{"compound": "cubic Fe3CoSn4", "space_group": "Im-3m", "method": "PBEsol", "remark": "not the ground state", "formation enthalpy [eV per atom]": 0.17}
{"compound": "orthorhombic WReSe4", "space_group": "Pmmn", "system": "sheet, 1L", "method": "r2SCAN", "remark": "doubtful: it includes the strain energy of another functional's geometry", "formation enthalpy [eV per atom]": -0.36}